Simulation summary

Compound & Symmetry & System & Method & Remark & Result \\
\hline
m-HfO$_2$ & - & substitutional Nb impurity at the Hf site (NbHf), charge 0, spin 1/2, about C1 symmetry, nucleus: O with 1 Nb at 2.04 Å and 2 Hf at 2.04 to 2.14 Å, 2.04 Å from the atom with the most spin & PBEsol on HSE06 geometries & - & isotropic part of the ¹⁷O hyperfine tensor 3.52 MHz; anisotropic ¹⁷O hyperfine coupling constant b (A∥ = a + 2b) -3.65 MHz; quadrupolar coupling constant χ of oxygen-17 -1.27 MHz; spin density integrated over the atom's Voronoi cell 0.035 electrons \\
wurtzite OZn & #186 & In-Cu pair (InZn–CuZn), charge +1, spin 1/2, about C1 symmetry, nucleus: O with 1 Cu at 1.93 Å and 3 Zn at 1.98 to 1.99 Å, 1.93 Å from the atom with the most spin & r²SCAN on HSE06 geometries & in a test radical the isotropic part was over 25% off the all-electron value & isotropic part of the ¹⁷O hyperfine tensor -41.6 MHz; anisotropic ¹⁷O hyperfine coupling constant b (A∥ = a + 2b) -18.4 MHz \\